Simulation summary

[DD-RSH-CAM] InAl3As4 (space group P-43m), Ba on Al's site, an ordered alloy (remark: a charge may not be stable; this method missed its lab check): highest thermodynamically stable charge state = 2 e
[rev-vdW-DF2] PtS₂ monolayer on a polar α-In₂Se₃ monolayer, 2×2 on √3×√3 cells, rotated by 30°, the polar layer strained to fit, as the polar layer's dipole switches from away from PtS2 to toward it (remark: not checked against measurements; sensitive to the choice of valence shells): energy change per unit area = 0.91 meV/Å²
[HSE06 hybrid DFT] interstitial O near the interface of SiO₂ on the polar faces of GaN, 5.1 Å into the GaN from interface 2, the N face, (000-1), of GaN against SiO2, bonded to 4 Ga at charge +2, bonded to 3 Ga at charge -2 (remark: one site in one model; includes a wider rearrangement of the stack; the defect moves or rebonds away from this site; this method missed its lab check): +2/+1 CTL relative to the GaN VBM = 1.57 eV, trap depth below the GaN conduction band edge, +2/+1 transition = 1.64 eV, Fermi level above the amorphous SiO₂ VBM at which charge states +2 and +1 have equal formation energy = 2.65 eV, depth of the (+2/+1) defect level below the conduction band edge of amorphous SiO₂ = 4.82 eV, +1/0 CTL relative to the GaN VBM = 1.57 eV, trap depth below the GaN conduction band edge, +1/0 transition = 1.64 eV
[harmonic transition-state theory on rev-vdW-DF2] reaction Ru(hfac)2(CO)2* → Ru(hfac)(CO)2* + hfac* on Ru(0001) precovered with 5.0 H per nm², 1.59 nm² cell, hfac: hexafluoroacetylacetonate (remark: this method missed its lab check on clean surfaces' barriers; the search may have missed a lower arrangement of the layer; any barrier to entering the layer is left out; DFT didn't follow the whole path; may be too fast, as any rise to the separated fragments isn't counted): log10(reaction probability per collision from the gas) at 300 °C, site blocking by the layer ignored = 0.0
[r2SCAN+rVV10] Q³ α-cristobalite SiO₂(101) surface (4.9 SiOH nm⁻²), loss peak (mostly the O-H stretch of weakly hydrogen-bonded OH bonded to Si; the lower in wavenumber of 2 such) in the infrared difference spectrum (after less before, reacting groups only, field normal to the surface, 20 cm-1 line width) of the step O-H* + Si(nPr)(OMe)3 → O-Si(nPr)(OMe)2* + MeOH, 1.6 nm² cell (remark: not checked against measurements; the product may have lower forms): magnitude of the negative IR difference peak per cell, as the intensity of one line of equal height = 54 km/mol
[HISS] regular Si-Si bond with added H and F near the interface of nitrided SiO2 on Si(001), 1.2 Å into the Si from interface 1 (remark: one site in one model; not checked against measurements): ΔE_pass vs. H₂ and F₂ molecules, Fermi level at the Si midgap (exothermic < 0) = -4.15 eV, passivation reaction energy (negative if exothermic) from HF (Fermi level at mid-gap of Si) = -1.11 eV
[RPBE-D3//r2SCAN+rVV10] B₂H₆ adsorbed on hydroxylated m-HfO₂(001), 7.6 bridging OH nm⁻², coverage 0.95 per nm², reacted: 1 of its B on 1 O, 1 of its H on 1 Hf, rearranged, and in the adsorbate 1 B-H bond opened (remark: not checked against measurements; other products may be lower): reactive chemisorption energy, gas-phase reference (negative = exothermic) = -0.79 eV
[BEEF-vdW on rev-vdW-DF2 geometries] bare monoclinic ZrO2(-111), ordered monolayer of the sulfonic acid C6H6O3S (R-SO3H → RSO3* + H*, R = phenyl, H* on a surface anion), 4.51 molecules per nm², 2 per cell (remark: this kind of calculation missed its lab check; such changes were mostly too negative): work function shift ΔΦ on coating (vacuum-level step, excluding band bending) = -1.25 eV